According to PBEsol, orthorhombic Cd2Zn2SSe3 [Amm2, No. 38] (remark: doubtful) has a mean electronic relative permittivity of 7.440 and a long-wavelength refractive index (mean over directions) of 2.728.

At the r²SCAN level, orthorhombic BaBi2O4 [Cmcm, No. 63] shows a volume of 17 Å³ per atom.

At the r²SCAN level, orthorhombic Rb2NaLiZn2Se4 [C222, No. 21] shows a mean electron mass of 0.22 electron masses.

At the HSE06 level, monoclinic BaYAuTe3 [P21/m, No. 11] shows a calculated smallest direct gap of 1.008 eV.